the isolated Zn adatom on Hf(0001) at an A step (square microfacet) was studied in transition-state theory on PBEsol (remark: the same calculation in r2SCAN+rVV10 missed its lab check on barriers), where its hopping rate per path for step descent at 25 °C equals 2000 s⁻¹, its hopping rate per path for step descent at 100 °C equals 130000 s⁻¹, its hopping rate per path for step descent at 250 °C equals 1.6e+07 s⁻¹ and its hopping rate per path for step descent at 400 °C equals 2.2e+08 s⁻¹.

Within transition-state theory on PBEsol with r²SCAN+rVV10's prefactor, a single Mn adatom at a close-packed step of Pt(100) (remark: the same calculation in r2SCAN+rVV10 missed its lab check on barriers) is found to have a hopping rate per path for step descent at 25 °C of 5.7e-06 s⁻¹, a hopping rate per path for step descent at 100 °C of 0.022 s⁻¹, a hopping rate per path for step descent at 250 °C of 270 s⁻¹ and a hopping rate per path for step descent at 400 °C of 49000 s⁻¹.

Within transition-state theory on RPBE with r²SCAN+rVV10's prefactor, the isolated Nb adatom on Ag(111) at an A step (square microfacet) (remark: the same calculation in r2SCAN+rVV10 missed its lab check on barriers; the adatom is metastable, as it's lower once it enters or rearranges the surface) is found to have a hopping rate per path for step descent at 25 °C of 30 s⁻¹, a hopping rate per path for step descent at 100 °C of 4400 s⁻¹, a hopping rate per path for step descent at 250 °C of 1.3e+06 s⁻¹ and a hopping rate per path for step descent at 400 °C of 3e+07 s⁻¹.

Within transition-state theory on r²SCAN+rVV10, a single Mn adatom at an A step (with a square microfacet) of Ir(111) (remark: this method missed its lab check on barriers) is found to have a hopping rate per path for step descent at 25 °C of 8.3e+07 s⁻¹, a hopping rate per path for step descent at 100 °C of 6.6e+08 s⁻¹, a hopping rate per path for step descent at 250 °C of 6.9e+09 s⁻¹ and a hopping rate per path for step descent at 400 °C of 2.6e+10 s⁻¹.